Q: What does r²SCAN give for a Cr atom occupying a Ga lattice site in chalcopyrite GaCuTe2 (1 in every 10 substituted)?
A: The substitution energy E_sub is 0.90 eV.

Task: estimate the optPBE-vdW result for an Al atom occupying a Nb lattice site (site 3 of 3) in 4Ha-NbSe2 (1 in every 12 substituted).
Answer: substitution energy E_sub 2.11 eV

Task: estimate the PET-OMAD-S (machine-learned potential) result for Ta substituting for Sc in Sc2Pd8Te in P4/mmm (1 in 6).
Answer: substitution energy E_sub 1.11 eV

Task: estimate the GGA-PBEsol result for a Cd atom occupying a Sn lattice site (7-fold site) in cubic Sn7Co3 in Im-3m, cubic (1 in every 28 substituted) (remark: doubtful).
Answer: substitution energy E_sub 0.08 eV